We ran r2SCAN on Zn3TeO6 (R-3) and found that its formation energy is -1.4 eV per atom.
We ran r2SCAN on VGeSi (P3212, trigonal) and found that its formation energy is -0.3 eV per atom.
We ran HSE06 on La4PdO7 (C2/m, monoclinic) and found that its formation energy is -3.1 eV per atom.
We ran r²SCAN+rVV10 on Li6Bi8O22(O2) (P-1, triclinic) and found that its formation energy is -1.2 eV per atom.
When Ba4C26F5 (P-6, hexagonal) is calculated with r2SCAN, the formation energy is -0.9 eV per atom.
We ran r2SCAN on rubidium aluminate (RbAlO2) (Fd-3m, cubic) and found that its formation energy is -2.8 eV per atom.
When W2Sb4O13 (P1) is calculated with r²SCAN+U, the formation energy is -1.8 eV per atom.
We ran r2SCAN on Sc5Hf5C2N8 (R-3m, rhombohedral) and found that its formation energy is -1.9 eV per atom.
We ran r2SCAN on bismuth orthoborate (BiBO3) (R-3, rhombohedral) and found that its formation energy is -1.8 eV per atom.
We ran r2SCAN on Ca2PdO3 (Immm, orthorhombic) and found that its formation energy is -2.3 eV per atom.
When K8Ba3HgIr4O16 (C2, monoclinic) is calculated with r²SCANh, the formation energy is -1.5 eV per atom.
When MnPd4In (Cmcm, orthorhombic) is calculated with r2SCAN, the formation energy is -0.5 eV per atom.
We ran r²SCAN+rVV10 on CaPb2MgTe2O12 (P-3) and found that its formation energy is -1.6 eV per atom.
We ran r²SCAN+rVV10 on BaMgTe2 (Pnma) and found that its formation energy is -1.5 eV per atom.
We ran r²SCAN+rVV10 on BaCdS2 (Pnma) and found that its formation energy is -1.6 eV per atom.
When RuAsP3 (P1, triclinic) is calculated with r²SCAN+rVV10, the formation energy is -0.4 eV per atom.
We ran r2SCAN on Si22BAsO48 (C2, monoclinic) and found that its formation energy is -2.9 eV per atom.
We ran SCAN on MgZn2Be2Te5 (P-4m2, tetragonal) and found that its formation energy is -0.5 eV per atom.
When NaBaSnTaO6 (F-43m, cubic) is calculated with HSE06, the formation energy is -2.5 eV per atom.
We ran r2SCAN on Li3CuHgZnSnSiS8 (P2, monoclinic) and found that its formation energy is -0.9 eV per atom.
We ran r2SCAN on Zr3GaC2 (P63/mmc, hexagonal) and found that its formation energy is -0.9 eV per atom.
When Ti3Fe3AlSb3 (Imm2, orthorhombic) is calculated with r2SCAN, the formation energy is -0.2 eV per atom.
We ran r2SCAN on CuVO4 (Imma, orthorhombic) and found that its formation energy is -1.6 eV per atom.
We ran r2SCAN on PrMnNi4 (F-43m) and found that its formation energy is -0.2 eV per atom.
We ran HSE06 on AgCu2AsS4 (I-4, tetragonal) and found that its formation energy is -0.2 eV per atom.
We ran r²SCAN+rVV10 on Sr2Sn (Pnma, orthorhombic) and found that its formation energy is -0.8 eV per atom.
We ran vdW-DF-cx on Mo2ReSi (P42/mmc, tetragonal) and found that its formation energy is -0.2 eV per atom.
We ran r²SCAN+rVV10 on ZrTi2Ta2MoO14 (P21/m, monoclinic) and found that its formation energy is -3.1 eV per atom.
When NaLiSc2Te4 (P3m1, trigonal) is calculated with r²SCAN+rVV10, the formation energy is -1.4 eV per atom.
We ran r2SCAN on Cs3KNa8(BO3)4 (Pmm2, orthorhombic) and found that its formation energy is -2.1 eV per atom.
When KNa3Nb2SbAsO12 (C2/m, monoclinic) is calculated with r2SCAN, the formation energy is -2.1 eV per atom.
We ran r2SCAN on Zr3TiWMnGe3 (Immm, orthorhombic) and found that its formation energy is -0.7 eV per atom.